DFT results

hafnium zirconium niobium nitride HfZr5NbN7 (space group #160)
functional: PBEsol
density of states within about 0.4 eV of the Fermi energy: 0.332 states/eV per atom

Pt2Nb2S7Br (space group #156), dopant pair: middle
functional: rev-vdW-DF2
remark: doubtful: the average over energy may be far from the value at the Fermi level itself, and can even change the other way
density of states within about 0.4 eV of the Fermi energy: 0.411 states/eV per atom

intermetallic Ti2RuRh (space group #225), neutral H at an interstitial site, 32-atom supercell
functional: PBEsol
density of states within about 0.4 eV of the Fermi energy: 0.866 states/eV per atom

TiCo5 (space group Cmmm), (100) surface, 7.0 Å film
functional: LDA
remark: doubtful
magnetic moment per atom: 1.00 Bohr magnetons per atom

Pd6AuIn8 (space group R-3), (11-20) surface, 7.8 Å film
functional: HSE06
density of states within about 0.2 eV of the Fermi energy: 0.347 states/eV per atom

magnesium mercury zinc sulfide Mg2HgZn2S5 (space group #8), neutral S vacancy (next to 3 Mg and 1 Zn), 30-atom host supercell, chemical potentials taken from the elemental phases
functional: PBEsol
energy of formation: 3.77 eV

cadmium mercury telluride Cd6HgTe7 (space group #1), neutral Cd vacancy (site 4 of 6), 28-atom host supercell, chemical potentials taken from the elemental phases
functional: r²SCAN+D4
energy of formation: 2.86 eV

Na2US3 (space group C2/m)
functional: HISS
highest spin moment of any atom: 1.943 μ_B

intermetallic Sc4NbCo5 (space group #123)
functional: r²SCAN+rVV10
magnetic moment per atom: 0.26 Bohr magnetons per atom

intermetallic La2Pd3CuAl4 (space group #115), neutral Cu-on-Pd antisite defect (5-fold site), 30-atom host supercell, chemical potentials taken from the elemental phases
functional: r2SCAN
energy of formation: 1.22 eV

Mn5Fe2Ni3 (space group P4/mmm), (101) surface, 11.2 Å film
functional: r2SCAN
magnetic moment per atom: 2.72 Bohr magnetons per atom

intermetallic Y5Ru4Ga (space group #123), neutral Y vacancy (14-fold site), 40-atom host supercell, chemical potentials taken from the elemental phases
functional: HSE06
remark: doubtful: it includes the strain energy of another functional's geometry
energy of formation: 3.65 eV

tungsten silicide WSi, slab model of the (101) surface, thickness ≈ 11 Å, Al substituted for the outermost Si
functional: PBEsol
density of states within about 0.2 eV of the Fermi energy: 0.501 states/eV per atom

strontium gallium arsenide Sr3Ga2As4 (space group #12), Cd incorporated on the Ga sublattice, substituted fraction x = 1/6
functional: AM05
remark: doubtful: it includes the strain energy of another functional's geometry
energy of substitution: 0.30 eV

lanthanum antimonide La3Sb (space group #221), neutral native Sb interstitial, 32-atom host supercell, Sb-rich regime
functional: PBEsol
remark: doubtful: the cell, or its vacuum, may be too small for this result
energy of formation: 1.32 eV

silver cadmium aluminum telluride AgCd2AlTe4 (space group #121), Sb incorporated on the Te sublattice, substituted fraction x = 1/16
functional: r2SCAN
unit-cell edge length a: 6.436 angstrom
c-axis lattice parameter: 12.71 angstrom
⟨d⟩ from the doped site to its 4 NNs: 2.734 angstrom
change in average atomic volume: -0.153 %